monoclinic Ba2Ru3O8 (No. 12), -2.4% biaxial strain parallel to (001) | r²SCAN | density of states within about 0.4 eV of the Fermi level: 0.605 states/eV per atom | energy relative to the unstrained cell: 5.821 meV/atom | mean in-plane stress, positive in tension: -2.283 GPa
trigonal MgCd2Se3 (No. 156) | PET-OMAD-S (machine-learned potential) | volume: 27.5 Å³ per atom
trigonal BaHfN2O8 (No. 164) | PBEsol (remark: without LO-TO splitting) | top optical phonon: 1093 cm⁻¹
tetragonal Cd8Ge (No. 139) | r²SCAN | bulk modulus: 58 GPa